According to PET-OMAD-S (machine-learned potential), WMoSrS6 in No. 5 has an excess enthalpy over a mechanical mixture of C2/m SrW2S6 and C2/m SrMo2S6 of -1.213 meV per atom.